DFT results

Q: What does PBEsol with the coupling to phonons give for cubic CuBe in P2_13?
A: The γ is 2.37 mJ/(mol K²).

In experiments on CaCO3 (limestone (calcite), R-3c), the formation enthalpy is -1206.9 kJ/mol (298.15 K).
Q: What does r2SCAN give for hexagonal calcium carbonate (CaCO3) in P6_322?
A: The ΔEf is -2.42 eV per atom.

Task: estimate the r²SCAN, for the best-conducting or the mean polarisation result for orthorhombic ZrCuGe in Pnma (remark: above a zero of ε1 at 0.72 eV that is too damped to count).
Answer: ħω_p of the lowest plasmon (most conductive polarisation or polarisation average) 17.35 eV

Q: What does r2SCAN give for Zr4Sb3 in I-43d?
A: The volume is 23.0 Å3/atom.